First-principles data

DFT-r2SCAN run on GaNi2Sc2 (C2/c) finished: reflectivity (450 nm) = 50 %, reflectivity (550 nm) = 52 %, reflectivity (633 nm) = 55 %, reflectivity (650 nm) = 56 %
r2SCAN+rVV10 run on I6In2NaPu (R3) finished: magnetic moment at the Pu site = 4.92 Bohr magnetons
DFT-r2SCAN run on N8Sc5Ti3 (R-3m) finished: unscreened Drude plasma frequency ħω_p = 5.24 eV, lowest principal unscreened plasma frequency = 5.11 eV, ħω of the lowest plasmon = 1.78 eV, width of the transparency window above the plasmon = 0.00 eV, solar absorptance of an opaque sample = 50 %, fraction of daylight transmitted by a 10-nm-thick film = 73 %
DFT-r2SCAN run on CSbTiZr (P-3m1) finished: Re εr at 633 nm wavelength = -1.6, dielectric loss factor ε″ at 633 nm wavelength = 17
DFT-r2SCAN run on B6TiV2 (P6/mmm) finished: absorption cross section per unit volume of a small sphere in water from 400 to 700 nm = 15 μm²/μm³, absorption cross section per unit volume of a small sphere in water from 700 to 1350 nm = 5.8 μm²/μm³
r2SCAN+U run on jarosite-type Fe3H6O14RbSe2 finished: band gap pressure coefficient = -24.0 meV/GPa, computed hydrostatic deformation potential of the gap (dE_g/dlnV) = 1.04 eV, computed derivative of the smallest direct gap with respect to ln V = 1.16 eV, d ln μ/d ln V of the magnetic moment μ = 0.04, bulk modulus B = 43.5 GPa
DFT-r2SCAN run on BaCeK2O4 (P2/m) finished: effective mass of electrons along the crystallographic b axis = 14 m_e
DFT-r2SCAN run on Zr3Pd12Ag (P4/mmm) (remark: metallic, and in good metals electrons carry most of the heat) finished: Pugh's ratio B/G = 2.35, longitudinal sound velocity vL = 5.01 km/s, transverse sound velocity = 2.61 km/s, vm = 2.92 km/s, T_Debye = 346 K, minimal lattice thermal conductivity (k_min) = 0.90 W/mK
DFT-r2SCAN run on Au6Cu2Mn (C2/m) finished: electronic density of states at the Fermi level N(EF) = 0.29 per eV per atom
DFT-r2SCAN run on Al2MnSc6 (P-62m) finished: electronic density of states at the Fermi level N(EF) = 0.94 per eV per atom
DFT-r2SCAN run on GaNTi2 MAX phase finished: unscreened Drude plasma frequency ħω_p = 3.77 eV, lowest principal unscreened plasma frequency = 3.60 eV, ħω of the lowest plasmon = 15.84 eV, solar absorptance of an opaque sample = 45 %, fraction of daylight transmitted by a 10-nm-thick film = 19 %, bandwidth of hyperbolic dispersion = 0.00 eV
DFT-r2SCAN run on AlInLa2O6 (P2_1/c) finished: compression modulus = 173 GPa
r2SCAN+rVV10 run on CoCs5O2Te (P4/mmm) finished: volume per atom = 36.9 Å³ per atom
r2SCAN+rVV10 run on AtAu4Cl3 (Cmm2) finished: Au–Cl nearest-neighbor distance = 2.33 angstrom, Au–At nearest-neighbor distance = 2.68 angstrom
DFT-r2SCAN run on InMg2O6Ta (R3) finished: Ta–O nearest-neighbor distance = 1.94 angstrom, Mg–O nearest-neighbor distance = 2.01 angstrom, In–O nearest-neighbor distance = 2.09 angstrom
DFT-r2SCAN run on Zr3Fe4Ge4 (Immm) finished: magnetization M = 0.00 μ_B/atom
r2SCAN+U run on MnO9S3 (Cc) finished: number of electrons in occupied 3d states per Mn atom = 5.1, band center ε_3d − E_VBM of occupied Mn states = -2.13 eV, number of electrons in occupied 3p states per S atom = 1.6, band center ε_3p − E_VBM of occupied S states = -6.51 eV, number of electrons in occupied 2p states per O atom = 4.8, band center ε_2p − E_VBM of occupied O states = -3.90 eV
r2SCAN+rVV10 run on AuF2 (Cmce) finished: magnetization M = 0.00 μ_B/atom
r2SCAN+rVV10 run on AgCl4Cu2Rb (I222) finished: magnitude of CQ(Cl) = 15.5 MHz, highest Cl NQR frequency = 8.85 MHz
DFT-r2SCAN run on In2PdZr (Cmcm) finished: unscreened Drude plasma frequency ħω_p = 3.43 eV, lowest principal unscreened plasma frequency = 2.90 eV, ħω of the lowest plasmon = 12.82 eV, solar absorptance of an opaque sample = 47 %, fraction of daylight transmitted by a 10-nm-thick film = 25 %, bandwidth of hyperbolic dispersion = 0.00 eV
DFT-HSE06 run on CeCs3Ho2Te6 (C2/m) (remark: 4f levels left out) finished: computed minimum direct energy gap = 2.12 eV
DFT-r2SCAN run on AuGeInS3 (Cmcm) finished: band center ε_4s − E_VBM of occupied Ge states = -7.04 eV, number of electrons in occupied 4p states per Ge atom = 1.9, number of electrons in occupied 3p states per S atom = 4.6, band center ε_3p − E_VBM of occupied S states = -3.22 eV
DFT-HSE06 run on BaCd2Cs2S4 (C2/m) finished: computed minimum direct energy gap = 2.87 eV, computed band gap with SOC = 2.83 eV
DFT-r2SCAN run on BaO6PdW (P312) finished: density-of-states mass of conduction electrons = 6.3 m_e, Nc at 300 K = 4e+20 cm⁻³, energy separation between the two lowest conduction bands = 0.29 eV, mh* = 1.7 m_e, density of states effective mass of holes = 2.7 m_e, NV (300 K) = 1.1e+20 cm⁻³